Calculated properties

formula	case	functional	remark	³¹P HFC Axx (principal value of smallest magnitude) [MHz]	median-magnitude eigenvalue of A(³¹P) [MHz]	strongest principal phosphorus-31 hyperfine coupling [MHz]
zinc-blende InP	N–vacancy complex (N_P–V_In), charge -2, spin 1/2, about Cs symmetry, nucleus: P with 4 In at 2.56 to 2.58 Å, 4.06 Å from the atom with the most spin, mean of 2 alike	HSE06	the isotropic part lacks core polarization	21.0	21.6	65.1